{"compound": "V2W", "space_group": "P-3m1", "method": "r2SCAN", "V 3d electron count per atom (filled states)": 3.9, "vanadium 3d band centre (filled states only, Fermi level at zero) [eV]": -1.48, "W 5d electron count per atom (filled states)": 5.1, "tungsten 5d band centre (filled states only, Fermi level at zero) [eV]": -2.27}
{"compound": "La3Pt7Ga4", "space_group": "C2/m", "method": "r2SCAN", "La 5d electron count per atom (filled states)": 2.1, "lanthanum 5d band centre (filled states only, Fermi level at zero) [eV]": -3.33, "La 4f electron count per atom (filled states)": 0.2, "lanthanum 4f band centre (filled states only, Fermi level at zero) [eV]": -2.38, "Pt 5d electron count per atom (filled states)": 9.0, "platinum 5d band centre (filled states only, Fermi level at zero) [eV]": -3.40}
{"compound": "Ag6AuBa2Zn", "space_group": "C2/m", "method": "r2SCAN", "Zn 3d electron count per atom (filled states)": 10, "zinc 3d band centre (filled states only, Fermi level at zero) [eV]": -7.50}
{"compound": "Eu2LaPb3Pt3", "space_group": "Amm2", "method": "r2SCAN", "Pb 6p electron count per atom (filled states)": 2.6, "lead 6p band centre (filled states only, Fermi level at zero) [eV]": -2.68}
{"compound": "Mg2Rh5PdB2", "space_group": "P4/mbm", "method": "r2SCAN", "Rh 4d electron count per atom (filled states)": 8.4, "rhodium 4d band centre (filled states only, Fermi level at zero) [eV]": -2.71, "Pd 4d electron count per atom (filled states)": 9.2, "palladium 4d band centre (filled states only, Fermi level at zero) [eV]": -2.90, "B 2p electron count per atom (filled states)": 2.4, "boron 2p band centre (filled states only, Fermi level at zero) [eV]": -4.63}
{"compound": "K3BiSc2Se6", "space_group": "C2/m", "method": "r²SCAN+rVV10", "K 3p electron count per atom (filled states)": 6.0, "band center ε_3p − E_VBM of occupied K states [eV]": -13.42, "Bi 6s electron count per atom (filled states)": 2.0, "band center ε_6s − E_VBM of occupied Bi states [eV]": -9.78, "Bi 6p electron count per atom (filled states)": 2.2, "Sc 3d electron count per atom (filled states)": 1.6}
{"compound": "Cl2Fe2O", "space_group": "Fddd", "method": "r²SCAN+U", "Fe 3d electron count per atom (filled states)": 6.2, "band center ε_3d − E_VBM of occupied Fe states [eV]": -3.30, "O 2p electron count per atom (filled states)": 5.3, "band center ε_2p − E_VBM of occupied O states [eV]": -3.66, "Cl 3p electron count per atom (filled states)": 5.6, "band center ε_3p − E_VBM of occupied Cl states [eV]": -2.81}
{"compound": "AcAlOsO6", "space_group": "P312", "method": "r2SCAN", "Al 3p electron count per atom (filled states)": 0.6, "band center ε_3p − E_VBM of occupied Al states [eV]": -5.06, "Ac 6d electron count per atom (filled states)": 0.9, "band center ε_6d − E_VBM of occupied Ac states [eV]": -4.15, "Ac 5f electron count per atom (filled states)": 0.4, "band center ε_5f − E_VBM of occupied Ac states [eV]": -3.56}
{"compound": "Rb2CeBr4Cl2", "space_group": "C2/m", "method": "r²SCAN+rVV10", "Rb 4p electron count per atom (filled states)": 6.0, "band center ε_4p − E_VBM of occupied Rb states [eV]": -9.11, "Ce 5d electron count per atom (filled states)": 2.1, "Ce 4f electron count per atom (filled states)": 1.0, "band center ε_4f − E_VBM of occupied Ce states [eV]": -0.78, "Br 4p electron count per atom (filled states)": 5.4}
{"compound": "AlBr4Fr", "space_group": "Pnma", "method": "r²SCAN+rVV10", "Al 3p electron count per atom (filled states)": 1.6, "Br 4p electron count per atom (filled states)": 5.5, "band center ε_4p − E_VBM of occupied Br states [eV]": -1.15}
{"compound": "Br5LaSn", "space_group": "P2_1/m", "method": "r²SCAN+rVV10", "Br 4p electron count per atom (filled states)": 5.3, "band center ε_4p − E_VBM of occupied Br states [eV]": -1.83}
{"compound": "Au3InSn", "space_group": "P2_1/m", "method": "r2SCAN", "Sn 5s electron count per atom (filled states)": 1.7, "tin 5s band centre (filled states only, Fermi level at zero) [eV]": -6.90, "Sn 5p electron count per atom (filled states)": 2.5, "tin 5p band centre (filled states only, Fermi level at zero) [eV]": -3.80}
{"compound": "C2HfNb", "space_group": "P4/mmm", "method": "r2SCAN", "Hf 5d electron count per atom (filled states)": 2.8, "Nb 4d electron count per atom (filled states)": 3.8, "C 2p electron count per atom (filled states)": 3.3, "carbon 2p band centre (filled states only, Fermi level at zero) [eV]": -3.93}
{"compound": "ordered Sr0.5Ca0.5GaAl", "space_group": "P-3m1", "method": "r2SCAN", "Ga 4s electron count per atom (filled states)": 1.1, "gallium 4s band centre (filled states only, Fermi level at zero) [eV]": -6.62, "Ga 4p electron count per atom (filled states)": 2.8, "gallium 4p band centre (filled states only, Fermi level at zero) [eV]": -2.08, "Al 3p electron count per atom (filled states)": 2.5, "aluminum 3p band centre (filled states only, Fermi level at zero) [eV]": -2.36}
{"compound": "orthorhombic O14P5Y", "method": "r2SCAN", "Y 4d electron count per atom (filled states)": 1.1, "band center ε_4d − E_VBM of occupied Y states [eV]": -3.61, "P 3p electron count per atom (filled states)": 1.1, "band center ε_3p − E_VBM of occupied P states [eV]": -5.89, "O 2p electron count per atom (filled states)": 5.0, "band center ε_2p − E_VBM of occupied O states [eV]": -2.97}
{"compound": "Br5CdMnTl", "space_group": "C2/c", "method": "r²SCAN+U+rVV10", "Tl 6s electron count per atom (filled states)": 2.0, "band center ε_6s − E_VBM of occupied Tl states [eV]": -3.22, "Tl 6p electron count per atom (filled states)": 0.8, "Cd 4d electron count per atom (filled states)": 10, "band center ε_4d − E_VBM of occupied Cd states [eV]": -7.36, "Mn 3d electron count per atom (filled states)": 5.2}
{"compound": "NP2SSr6", "space_group": "P2_1/c", "method": "r²SCAN+rVV10", "P 3p electron count per atom (filled states)": 4.9, "phosphorus 3p band centre (filled states only, Fermi level at zero) [eV]": -2.50, "N 2p electron count per atom (filled states)": 4.9, "nitrogen 2p band centre (filled states only, Fermi level at zero) [eV]": -2.23, "S 3p electron count per atom (filled states)": 5.4, "sulfur 3p band centre (filled states only, Fermi level at zero) [eV]": -4.19}
{"compound": "Ba2Br8CsY", "space_group": "P2/m", "method": "r²SCAN+rVV10", "Cs 5p electron count per atom (filled states)": 6.0, "band center ε_5p − E_VBM of occupied Cs states [eV]": -6.46, "Ba 5p electron count per atom (filled states)": 6.0, "band center ε_5p − E_VBM of occupied Ba states [eV]": -11.56, "Y 4d electron count per atom (filled states)": 1.6, "Br 4p electron count per atom (filled states)": 5.6}
{"compound": "CuO4S", "space_group": "P2_1/m", "method": "r²SCAN+U+rVV10", "Cu 3d electron count per atom (filled states)": 9.2, "band center ε_3d − E_VBM of occupied Cu states [eV]": -2.96, "S 3p electron count per atom (filled states)": 1.2, "band center ε_3p − E_VBM of occupied S states [eV]": -6.49, "O 2p electron count per atom (filled states)": 4.9, "band center ε_2p − E_VBM of occupied O states [eV]": -3.37}
{"compound": "CeB4O6(OH)2Cl", "space_group": "Cc", "method": "r²SCAN+U", "Ce 5d electron count per atom (filled states)": 1.1, "band center ε_5d − E_VBM of occupied Ce states [eV]": -4.66, "Ce 4f electron count per atom (filled states)": 1.1, "band center ε_4f − E_VBM of occupied Ce states [eV]": -0.15, "H 1s electron count per atom (filled states)": 0.4, "band center ε_1s − E_VBM of occupied H states [eV]": -7.99}
{"compound": "FeK2Np3O12", "space_group": "P-1", "method": "r²SCAN+U", "K 3p electron count per atom (filled states)": 6.0, "band center ε_3p − E_VBM of occupied K states [eV]": -12.39, "Fe 3d electron count per atom (filled states)": 5.5, "band center ε_3d − E_VBM of occupied Fe states [eV]": -5.79, "Np 6d electron count per atom (filled states)": 1.6, "band center ε_6d − E_VBM of occupied Np states [eV]": -3.35}
{"compound": "Hf2InN", "space_group": "R-3m", "method": "r2SCAN", "Hf 5d electron count per atom (filled states)": 2.8, "hafnium 5d band centre (filled states only, Fermi level at zero) [eV]": -3.15, "In 5s electron count per atom (filled states)": 1.1, "indium 5s band centre (filled states only, Fermi level at zero) [eV]": -6.20, "In 5p electron count per atom (filled states)": 2.2, "indium 5p band centre (filled states only, Fermi level at zero) [eV]": -3.36}
{"compound": "Y4GeTe2S", "space_group": "P2/m", "method": "r²SCAN+rVV10", "Y 4d electron count per atom (filled states)": 2.1, "yttrium 4d band centre (filled states only, Fermi level at zero) [eV]": -3.26, "Ge 4s electron count per atom (filled states)": 1.3, "germanium 4s band centre (filled states only, Fermi level at zero) [eV]": -8.60, "Ge 4p electron count per atom (filled states)": 3.3, "germanium 4p band centre (filled states only, Fermi level at zero) [eV]": -2.12}
{"compound": "BaNb2O7Rb2", "space_group": "C2/m", "method": "r2SCAN", "O 2p electron count per atom (filled states)": 5.0, "band center ε_2p − E_VBM of occupied O states [eV]": -2.01}
{"compound": "NiPd4V", "space_group": "C2/m", "method": "r2SCAN", "V 3d electron count per atom (filled states)": 3.7, "vanadium 3d band centre (filled states only, Fermi level at zero) [eV]": -2.09, "Ni 3d electron count per atom (filled states)": 8.7, "nickel 3d band centre (filled states only, Fermi level at zero) [eV]": -1.84, "Pd 4d electron count per atom (filled states)": 9.3, "palladium 4d band centre (filled states only, Fermi level at zero) [eV]": -3.19}
{"compound": "IrMnO6", "space_group": "C2", "method": "r²SCAN+rVV10", "Mn 3d electron count per atom (filled states)": 4.8, "band center ε_3d − E_VBM of occupied Mn states [eV]": -3.67, "Ir 5d electron count per atom (filled states)": 5.8, "band center ε_5d − E_VBM of occupied Ir states [eV]": -5.99, "O 2p electron count per atom (filled states)": 4.6, "band center ε_2p − E_VBM of occupied O states [eV]": -3.33}
{"compound": "Fe3Sb12Zn", "space_group": "R-3", "method": "r2SCAN", "Sb 5p electron count per atom (filled states)": 3.3, "antimony 5p band centre (filled states only, Fermi level at zero) [eV]": -3.17}
{"compound": "GaO6V2", "space_group": "P4_2nm", "method": "r²SCAN+U", "O 2p electron count per atom (filled states)": 4.8, "band center ε_2p − E_VBM of occupied O states [eV]": -3.41}
{"compound": "As3S2Sc6Te", "space_group": "C2/m", "method": "r2SCAN", "Sc 3d electron count per atom (filled states)": 1.9, "scandium 3d band centre (filled states only, Fermi level at zero) [eV]": -3.26, "As 4s electron count per atom (filled states)": 1.6, "arsenic 4s band centre (filled states only, Fermi level at zero) [eV]": -11.60, "As 4p electron count per atom (filled states)": 4.1, "arsenic 4p band centre (filled states only, Fermi level at zero) [eV]": -3.46}
{"compound": "C2HK5N4", "space_group": "P4/ncc", "method": "r²SCAN+rVV10", "H 1s electron count per atom (filled states)": 1.6, "band center ε_1s − E_VBM of occupied H states [eV]": -0.62}
{"compound": "Pt3Rh5", "space_group": "Cmmm", "method": "r2SCAN", "Rh 4d electron count per atom (filled states)": 8.2, "rhodium 4d band centre (filled states only, Fermi level at zero) [eV]": -2.94, "Pt 5d electron count per atom (filled states)": 8.8, "platinum 5d band centre (filled states only, Fermi level at zero) [eV]": -3.96}
{"compound": "Cl2CoO6Se2Sr2", "space_group": "P2_1/c", "method": "r²SCAN+U", "O 2p electron count per atom (filled states)": 5.0, "band center ε_2p − E_VBM of occupied O states [eV]": -2.90}